Computed values

Q: What does r²SCAN give for ordered YP₀.₂₅As₀.₂₅Sb₀.₅ (space group #10)?
A: The mean bond length between the Y site and its 6 nearest neighbours is 2.992 angstrom.

Q: What does r²SCAN give for Ga1 N8 Sc6 Y1 (space group #5)?
A: The mean bond length between the Y site and its 6 nearest neighbours is 2.327 angstrom.

Q: What does PBEsol give for Bi2YS4I (space group C2/m)?
A: The mean bond length between the Y site and its 6 nearest neighbours is 2.733 angstrom.

Q: What does r²SCAN give for ordered YZrSe₁.₅S₁.₅ (space group #6)?
A: The mean bond length between the Y site and its 6 nearest neighbours is 2.794 angstrom.

Task: estimate the r²SCAN result for S1 Te2 Y6 (space group #12) (remark: doubtful: the cell's symmetry or starting geometry may have kept it from a lower structure).
Answer: mean bond length between the Y site and its 6 nearest neighbours 3.297 angstrom

Q: What does r²SCAN give for Nb1 O6 Pb2 Y1 (space group #12)?
A: The mean bond length between the Y site and its 6 nearest neighbours is 2.256 angstrom.

Q: What does HSE06 give for Ca2 O6 Ru1 Y1 (space group #12) (remark: not the ground state)?
A: The mean bond length between the Y site and its 6 nearest neighbours is 2.215 angstrom.

Task: estimate the r²SCAN result for In1 La1 Se4 Tl1 Y1 (space group #10).
Answer: mean bond length between the Y site and its 6 nearest neighbours 2.898 angstrom